First-principles data

ωB97M-V/SMD//B3LYP-D4 run on aqueous reaction of water with the GeO₂ model cluster Ge(OH)₃-OGe(OH)₃ that breaks the Ge–O bond, associative route in pure H₂O, 3 explicit waters in addition to the reactants (remark: this method missed its lab check) finished: electronic energy of the third intermediate relative to the separated reactants (adduct) = -37.9 kJ/mol, electronic energy of the fourth transition state relative to the separated reactants (Ge-O breaks) = -28.6 kJ/mol, electronic energy of the product complex relative to the separated reactants = -52.5 kJ/mol
LAK run on La₂Ru₃Ge₅ (Ibam), r²SCAN geometry, c < a < b setting finished: ballistic conductance per area (across the (111) plane) = 0.110 ×10¹⁵ S/m²
r2SCAN run on amorphous InGaZnO4 of low density (5.24 g/cm³), O atom (bonded to 2 In and 2 Zn; 3.39 Å from the defect) at an O vacancy (charge 0; the missing O was bonded to 1 In, 1 Ga and 1 Zn; nearest metals Ga at 1.4 Å, Zn at 1.8 Å, In at 2.2 Å, Zn at 3.0 Å and In at 3.5 Å) (remark: such values missed their lab check; a learned potential made the glass; the sign means little, as η is near 1) finished: quadrupole coupling C_Q of ¹⁷O = -3.24 MHz, field-gradient asymmetry η = 0.97
r2SCAN+rVV10 run on vacuum-separated Hf₀.₅Zr₀.₅O₂ (100) slab containing 4 cation planes and constructed from the nonpolar orthorhombic structure (space group Pbcn), indices in the a, b, c = 4.9, 5.7, 5.2 Å setting, Hf/Zr alternating plane by plane, adsorbate-free (remark: not checked against measurements; the k-mesh can miss a band edge) finished: ionisation energy (mean of both faces) = 7.57 eV, electron affinity (mean of both faces) = 3.08 eV, calculated band gap (counting any surface states) = 4.5 eV
B2GP-PLYP-D3(BJ)//ωB97X-D3(BJ) run on Cl⁺ fragment ion production via e⁻ + HfCl₂(NH₂) → HfCl(NH₂) + Cl⁺ + 2e⁻ in the gas phase (remark: not checked against measurements; the spin-orbit correction may lower a closed shell slightly too much) finished: thermochemical threshold energy at 0 K = 18.10 eV
r2SCAN+rVV10 run on W4 cluster adsorbed on clean GaN(101̄0), no reaction with the surface (remark: this method missed its lab check; rests on an intact structure that is metastable against reacting with the surface; the flat form isn't level) finished: energy of the heaped or upright form less the flat-lying form = 0.95 eV
r2SCAN-D4//PBE0-D3(BJ) run on the gas-phase reaction Ti(NEtMe)4 + NH3 → Ti(NH2)(NEtMe)3 + HNEtMe (remark: not checked against measurements; the barrier from the reactants' complex may be much higher) finished: activation enthalpy at 298 K (one step, from separated reactants) = 42.6 kJ/mol
CCSD(T)//PBE0-D3(BJ) run on gas-phase reaction NbF4(NEt2) → NbF4 + NEt2 (remark: not checked against measurements) finished: bond dissociation enthalpy at 298 K = 313.4 kJ/mol